Computed values

Formula & Symmetry & System & Functional & Result \\
\hline
Sr2LuNbO6 & P21/c & neutral Sr vacancy, 40-atom cell & MS0 & net spin magnetisation per cell 2 μB; largest local magnetic moment (spin contribution) 0.250 μB \\
Zn2SiO4-V & Imma & Au substituting for Si, 1 in 4 & r2SCAN & net spin magnetisation per cell 1 μB; largest local magnetic moment (spin contribution) 0.282 μB \\
BaMnZnF$_{6}$ & P312, trigonal & Xe$_{\mathrm{i}}^{0}$, 27-atom cell & TASK & net spin magnetisation per cell 15 μB; largest local magnetic moment (spin contribution) 4.679 μB \\
K2NiF4-type Rb$_{2}$NiF$_{4}$ & - & V$_{\mathrm{Ni}}^{0}$, 28-atom cell & DD-RSH-CAM & net spin magnetisation per cell 0.000 μB; largest local magnetic moment (spin contribution) 1.854 μB \\
hexagonal magnesium boron nitride & - & Cr$_{\mathrm{B}}$, 1 in 8 & r2SCAN & net spin magnetisation per cell 3 μB \\
La$_{2}$ZnVO$_{6}$ & R$\bar{3}$, rhombohedral & In$_{\mathrm{Zn}}$, 1 in 4 & r2SCAN & net spin magnetisation per cell 5 μB; largest local magnetic moment (spin contribution) 1.046 μB \\
CaF2 & Pnma & neutral H interstitial, 24-atom cell & LDA & net spin magnetisation per cell 1 μB; largest local magnetic moment (spin contribution) 0.575 μB \\
La$_{2}$PbTiO$_{6}$ & R3, rhombohedral & Bi$_{\mathrm{Pb}}$, 1 in 4 & PBEsol+U & net spin magnetisation per cell 1 μB; largest local magnetic moment (spin contribution) 0.486 μB \\